Calculated properties

1. Si(001)-2×1 with H background coverage around the reaction site and one C atom just beneath that site, reaction SiH2Cl2(g) → SiH2Cl* + Cl* (dissociative adsorption) at the two atoms of one dimer (bare Si and bare Si), 2.36 nm² surface cell: transition-state theory on RPBE//r2SCAN+rVV10 (remark: r2SCAN+rVV10 missed its lab check on barriers) log10 of the rate of crossing the barrier in s⁻¹ (from the gas at 1 Torr, per free site, 400 °C) -1.0, log10 of the rate of crossing the barrier in s⁻¹ (from the gas at 1 Torr, per free site, 600 °C) -0.5, log10 of the rate of crossing the barrier in s⁻¹ (from the gas at 1 Torr, per free site, 800 °C) -0.1, log10 of the rate of crossing the barrier in s⁻¹ (from the gas at 1 Torr, per free site, 1000 °C) 0.2
2. a-InZnO (In:Zn = 1:2), In atom (bonded to 6 O; 3.61 Å from the defect) at an O vacancy holding two H (charge 0; as two H on metals; the missing O was bonded to 4 In; nearest metals In at 2.3 Å, In at 2.6 Å, In at 2.6 Å, In at 2.8 Å and Zn at 3.0 Å): r²SCAN (remark: not checked against measurements; a learned potential made the glass; with the core hole its sign may differ) initial-state In 1s binding-energy shift (relative to its element's mean in the defect-free film) -0.39 eV, initial-state In 1s binding-energy shift (relative to the same atom without the defect) -0.27 eV
3. isolated system of one neutral nitrogen atom and one neutral arsenic atom, lowest electronic state found, relative to the separated-atom limit: scalar-relativistic ωB97M-V (remark: not checked against measurements) interaction energy (0.125 Å apart) 10920.6 eV, interaction energy (0.15 Å apart) 7859.0 eV, interaction energy (0.2 Å apart) 4479.0 eV, interaction energy (0.25 Å apart) 2834.1 eV, interaction energy (0.3 Å apart) 1930.8 eV, interaction energy (0.35 Å apart) 1325.6 eV
4. dissociative (e,2e) reaction of gas-phase IO2 leading to neutral IO and the O⁺ ion: ωB97M-V//ωB97X-D3(BJ) (remark: not checked against measurements) thermochemical threshold energy at 0 K 16.00 eV
5. MoCl5 adsorbed on bare monoclinic ZrO2(-111), coverage 0.75 per nm², reacted: split into MoCl4 (on O and Zr) and Cl (on Zr), 1 Mo-Cl bond opened: HSE06-D3//r2SCAN+rVV10 (remark: not checked against measurements; other products may be lower) reactive adsorption energy from the gas (negative if exothermic) -4.20 eV
6. amorphous In-Ga-Zn oxide (In:Ga:Zn = 5:1:3), Zn atom (neighbours O at 1.93, 1.95, 1.98 and 2.06 Å; nearest metal Zn at 2.88 Å), defect-free, quenched sample 3: HSE06 ΔSCF on r2SCAN geometries (remark: not checked against measurements; a learned potential made the glass) core-level Zn 2p binding-energy shift (relative to its element's mean in the defect-free film) -0.05 eV
7. interstitial H near the a-Al2O3/a-SiO2 interface, 1.5 Å inside a-SiO2 from interface 2, coordinated by 1 O (q = +1) or 1 Al (q = -1), EF = EV of a-Al2O3, H2 molecule reference: HISS (remark: one site in one model; not checked against measurements) formation energy (charge +1) -4.03 eV, formation energy (charge 0) 2.43 eV
8. amorphous In-Ga-Zn oxide (In:Ga:Zn = 1:1:2), Zn atom (neighbours O at 1.85, 1.92 and 2.02 Å; H at 1.65 Å; nearest metal Zn at 2.85 Å; 1.65 Å from the defect) at interstitial H (charge 0; as H on metal; nearest metals Zn at 1.6 Å, Zn at 2.1 Å, Zn at 2.8 Å, Zn at 3.2 Å and In at 3.3 Å): r²SCAN (remark: a learned potential made the glass; the structure isn't a minimum in HSE06; the isotropic part lacks core polarization; this form is never the stable one in HSE06) isotropic ⁶⁷Zn hyperfine coupling -1.5 MHz, principal ⁶⁷Zn hyperfine value (smallest in size) -1.0 MHz, principal ⁶⁷Zn hyperfine value (middle in size) 23.0 MHz, principal ⁶⁷Zn hyperfine value (largest in size) -26.4 MHz
9. reaction Ti(CH3CH(CH3)O)* → Ti* + CH3CH(CH3)O* on Si-terminated C49-TiSi2(021) (axes a < c < b): rev-vdW-DF2 (remark: the saddle has no imaginary mode on a rigid slab) Ti-O distance in the transition state (breaking bond) 2.71 Å, net Bader charge on the adsorbate in the transition state 0.22 e, zero-point correction to the forward barrier -0.04 eV
10. hydroxylated α-Al2O3(0001), with 15.3 bridging OH per nm², reaction O-H* + AlMe2(OiPr) → O-AlMe2* + iPrOH (first ligand exchange), 1.37 nm² cell: HSE06-D3(BJ)//r2SCAN+rVV10 lowest unoccupied level of the slab (after the step, with any gaseous product gone, relative to vacuum) -0.97 eV
11. borophosphosilicate glass with a 3:2:14 molar ratio of boron to phosphorus to silicon (model composition Si28B6P4O75), reaction Si-O + H2O → Si-OH + H-O of one molecule with one Si-O bond, for one representative 1.64 Å Si–O bond, attacked Si coordinated by 4 O, leaving O by 2 Si, Si–O–Si angle 128°: r2SCAN+rVV10 (remark: this method missed its lab check on reaction energies; the glass is a bond-switching model) free energy of reaction (each gas at 1 bar, 25 °C) 0.56 eV, free energy of reaction (each gas at 1 bar, 400 °C) 1.16 eV, free energy of reaction (each gas at 1 bar, 900 °C) 1.91 eV
12. hydrogen-covered Si0.75Ge0.25 (001) surface with 2×1 periodicity, apart from the reaction site, with in-plane lattice constrained to silicon (ε = −1.0%), reaction Ge2H6(g) → GeH3* + GeH3* (dissociative adsorption; GeH3 goes to the Ge atom and GeH3 to the Si atom) at the two atoms of one dimer (bare Si and bare Ge), 2.36 nm² surface cell: HSE06-D3(BJ)//r2SCAN+rVV10 (remark: not checked against measurements; one random arrangement of the alloy) adsorption energy before reaction (negative if bound) -0.78 eV, reaction energy (from the separated reactants to the product, at the best site found) -2.61 eV
13. CH3F adsorbed on Si-terminated TaSi2(10-12): rev-vdW-DF2 (remark: this method missed its lab check on binding energies) harmonic free energy of adsorption at 10 Pa (200 °C) 0.74 eV, harmonic free energy of adsorption at 10 Pa (300 °C) 0.93 eV, harmonic free energy of adsorption at 10 Pa (400 °C) 1.11 eV
14. gaseous butylamine (BuNH2), C atom (bonded to 2 H, N and C), one molecule in free space: r2SCAN on r2SCAN+rVV10 geometries Bader charge of C (ground state) 0.38 e, Bader charge of C (with the core hole, counting its charge) -0.73 e
15. clean (110) surface of tungsten, (cyclopentadienyl)tris(dimethylamido)hafnium adsorbed on a full inhibitor layer of 1,2,4-triazole (bound by triazole → C2H3N3*; 2.7 per nm²), less one molecule per cell,, supercell area 1.48 nm², p_gas = 10 Pa: transition-state theory on r2SCAN+rVV10 (remark: not checked against measurements; with estimated vibrations) log10 of the equilibrium fractional coverage by the intact molecule, ignoring reactions (250 °C) 0.0
16. α-cristobalite SiO2(101) surface with 4.9 single silanol groups per nm², Al atom (in AlClHO; bonded to O and Cl, and to 2 O of the surface) of the adsorbed product of the step O-AlCl2* + H2O → O-AlCl(OH)* + HCl (earlier: AlCl3 monomer binds at O-H and loses Cl as HCl), adsorbed at a surface density of 0.61 × 10¹⁴ per cm²: r2SCAN ΔSCF on r2SCAN+rVV10 geometries (remark: not checked against measurements; the product may have lower forms) core-level Al 2p3/2 binding-energy shift (relative to Al bonded to 3 Cl in gaseous AlCl3) -1.91 eV, initial-state part of the Al 2p3/2 shift (relative to Al bonded to 3 Cl in gaseous AlCl3) -1.54 eV, final-state (screening) part of the Al 2p3/2 shift (relative to Al bonded to 3 Cl in gaseous AlCl3) -0.37 eV
17. β-Si3N4(0001) bearing 6.0 NH2 groups and 6.0 NH groups per nm², reaction N-AlMeCl* + NH3 → N-AlCl(NH2)* + CH4 (co-reactant's ligand exchange; following N-H* + AlMe2Cl → N-AlMeCl* + CH4; the grafted Al is bonded to one N and two NH2 of the surface), 1.50 nm² surface cell: transition-state theory on HSE06-D3(BJ)//r2SCAN+rVV10 (remark: r2SCAN+rVV10 missed its lab check on barriers) log10 of the rate of crossing the barrier in s⁻¹ (from the gas at 1 Torr, per free site, 100 °C) -10.9, log10 of the rate of crossing the barrier in s⁻¹ (from the gas at 1 Torr, per free site, 200 °C) -7.8, log10 of the rate of crossing the barrier in s⁻¹ (from the gas at 1 Torr, per free site, 300 °C) -5.8, log10 of the rate of crossing the barrier in s⁻¹ (from the gas at 1 Torr, per free site, 400 °C) -4.4, log10 of the rate constant of crossing the barrier in s⁻¹ (from the adsorbed state, 100 °C) -6.0, log10 of the rate constant of crossing the barrier in s⁻¹ (from the adsorbed state, 200 °C) -2.0
18. the gas-phase ligand exchange Rh(CH2CHCHCH2)Cp + Al(CH3)3 → Rh(CH2CHCHCH2)(CH3) + Al(CH3)2Cp: ωB97X-D3(BJ) transition-state entropy at 298 K and 1 bar (relative to the separated reactants, singlet path, step 1 of 2) -200.0 J/(mol K), zero-point contribution to the transition-state enthalpy (relative to the separated reactants, singlet path, step 1 of 2) 5.3 kJ/mol
19. cubic Ir (iridium) [Fm-3m, no. 225], mode I cleavage on (310), cleaved between atomic layers spaced 0.61 Å apart: r²SCAN (remark: not checked against measurements) relaxed work of separation (both faces together, in the 1×1 cell) 6.68 J/m², rigid work of separation (both faces together, unrelaxed) 7.12 J/m², peak traction (in rigid separation) 43.5 GPa, opening at the peak traction 0.51 Å, rigid work of separation per broken bond 0.74 eV
20. gas-phase reaction WHCl3⁻ → WCl3⁻ + H: ωB97M-V//ωB97X-D3(BJ) (remark: not checked against measurements) dissociation energy at 0 K 2.91 eV
21. surface reaction AlF(ads) → Al(ads) + F(ads) on Mo(111): harmonic transition-state theory on rev-vdW-DF2 (remark: this method missed its lab check on barriers) log10 of the forward rate constant in s⁻¹ (200 °C) 8.7, log10 of the forward rate constant in s⁻¹ (300 °C) 9.4, log10 of the forward rate constant in s⁻¹ (400 °C) 9.9, log10 of the backward rate constant in s⁻¹ (300 °C, per site at unit coverages) 10.7, log10 of the reaction probability per collision from the gas (300 °C) 0.0
22. conversion of Ta(CH3CH(CH2)CH3)Br4* to TaBr4* plus CH3CH(CH2)CH3* on the Al3Ta(110) slab terminated by aluminum: rev-vdW-DF2 (remark: this method puts whole depositions too far uphill) reaction energy (each species adsorbed separately) -1.17 eV
23. aqueous-phase reaction between H2O2 and SiH(OH)(SiH3)2 forming H2O and SiH(OH)(SiH3)(OSiH3), in pure water, 1 M undissociated molecules, continuum solvation only: r2SCAN-D4/SMD//B3LYP-D4 (remark: checked against only a few measurements) Gibbs energy of reaction at 25 °C -514.3 kJ/mol
24. amorphous In-Ga oxide (In:Ga = 3:1), O atom (neighbours Ga at 1.81 Å (which has 4 O), In at 2.04 Å (5 O), In at 2.22 Å (6 O); 2.91 Å from the defect) at an O vacancy holding one H (charge -1; as H on metal; the missing O was bonded to 1 In and 2 Ga; nearest metals Ga at 1.8 Å, In at 2.0 Å, Ga at 2.7 Å, Ga at 3.0 Å and Ga at 3.5 Å): r²SCAN (remark: such values missed their lab check; a learned potential made the glass; it may ionize in a larger cell; metals trap two of the electrons, and in HSE06 such forms are almost never as stable as charge +1) quadrupole coupling C_Q of ¹⁷O 5.27 MHz, field-gradient asymmetry η 0.12